Within DFT-HSE06, a neutral Cd-on-Te antisite in MgCd7Se6Te2 in C2 (32-atom cell, from the pure elements) (remark: doubtful: it includes the strain energy of another functional's geometry) is found to have a defect formation energy of 3.15 eV.

Within DFT-r2SCAN, a neutral Sb interstitial in MgLa2Ni3Sb4 in P-4m2 (30-atom cell, from the pure elements) is found to have a defect formation energy of 2.96 eV.

A neutral Sb vacancy (site 2 of 3) in In2Al2AsSb3 in Pm (32-atom cell, from the pure elements) was studied in DFT-PBEsol (remark: doubtful), where its defect formation energy equals 1.92 eV.

A neutral vacant O site (next to 2 Al) in AlBa2NbO6 in P4/mmm (40-site supercell, all Δμ = 0 relative to the elemental phases) was studied in MACE-MPA-0 (machine-learned potential), where its defect formation energy equals 3.39 eV.

A neutral Bi-on-Ge antisite (next to 3 S) in Bi2Ge2STe4 in R3m (36-site supercell, all Δμ = 0 relative to the elemental phases) was studied in DFT-HSE06 (remark: doubtful: it includes the strain energy of another functional's geometry), where its defect formation energy equals -0.08 eV.

Within DFT-HSE06, neutral interstitial N in C7TiZr6 in R-3m (42-site supercell, all Δμ = 0 relative to the elemental phases) (remark: doubtful: it includes the strain energy of another functional's geometry) is found to have a defect formation energy of 1.92 eV.

Within DFT-r2SCAN, a neutral Nb-on-Ta antisite (next to 12 Co and 4 Ta) in Co8NbTa3 in P-4m2 (24-site supercell, all Δμ = 0 relative to the elemental phases) is found to have a defect formation energy of 0.09 eV.

Within DFT-HSE06, a neutral Sb-on-Al antisite (site 1 of 2) in Al3GaIn2Sb6 in Pmm2 (48-site supercell, all Δμ = 0 relative to the elemental phases) is found to have a defect formation energy of 1.97 eV.

A neutral vacant O site in Hf6O in P-31m (28-site supercell, μ_Hf at the Hf-rich limit) was studied in r2SCAN+D3(BJ)-ATM, where its defect formation energy equals 0.07 eV.

Within DFT-HSE06, a neutral vacant Br site (site 2 of 3) in Br6Li3Lu in C2 (30-site supercell, all Δμ = 0 relative to the elemental phases) (remark: doubtful: it includes the strain energy of another functional's geometry) is found to have a defect formation energy of 4.16 eV.

Within GAM, a neutral Te-on-Cd antisite (site 2 of 4) in Cd4Se7TeZn4 in Pm (32-site supercell, all Δμ = 0 relative to the elemental phases) (remark: doubtful: it includes the strain energy of another functional's geometry) is found to have a defect formation energy of 2.87 eV.

A neutral Zr-on-Hf antisite in C4HfMoZr2 in R3m (32-site supercell, all Δμ = 0 relative to the elemental phases) was studied in DFT-PBEsol (remark: doubtful: the cells may differ in a second way, such as a distortion that only some of them made, so their differences needn't come from the stated change), where its defect formation energy equals 0.09 eV.

Within DFT-PBEsol, a neutral vacant Fe site (14-fold site) in Fe3Ta2Ti in P4/mmm (24-site supercell, all Δμ = 0 relative to the elemental phases) is found to have a defect formation energy of 1.69 eV.

Within DFT-r2SCAN, a neutral Al-on-Zn antisite in Cu3ZnAl2 in Imma (24-atom cell, from the pure elements) is found to have a defect formation energy of 0.07 eV.

A neutral Al-on-Pt antisite (site 1 of 2) in Al10Cu2Pt3 in I4/mmm (30-site supercell, all Δμ = 0 relative to the elemental phases) was studied in SevenNet-0 (machine-learned potential), where its defect formation energy equals 3.10 eV.

A neutral Tl self-interstitial in ClSTl3 in C2/m (30-site supercell, all Δμ = 0 relative to the elemental phases) was studied in DFT-HSE06 (remark: doubtful: it includes the strain energy of another functional's geometry), where its defect formation energy equals 1.26 eV.